Task: estimate the HSE06 result for the point defect Ga_Ge in tetragonal Sr₂Pt₃Al₄Ge (strontium platinum aluminum germanide) [P4̄m2, No. 115] (sublattice concentration 1/4) (remark: doubtful).
Answer: substitution energy -0.10 eV

Q: What does HSE06 give for the point defect O_N (7-fold site) in monoclinic Li₄Sr₃Si₂N₆ [C2/m, No. 12] (sublattice concentration 1/18)?
A: The computed maximum gap around the Fermi energy is 3.046 eV and the computed HOMO-LUMO gap is 0.000 eV.

Q: What does PBEsol give for a (101̄0)-oriented film of Ca-Pt-Al-Sn compound Ca₃PtAl₃Sn₂ (~12 Å thick, indexed on the ordered crystal's axes, outermost Ca replaced by Li)?
A: The avg. NN distance r_NN is 2.772 Å, the out-of-plane distance between the outermost atoms is 10.90 Å and the d_NN between a substituted site and the rest of the film is 2.607 Å.

Task: estimate the HSE06 result for tetragonal Cs₂UI₂Br₄ [I4/mmm, No. 139] (remark: doubtful: it includes the strain energy of another functional's geometry).
Answer: E_f -1.78 eV atom⁻¹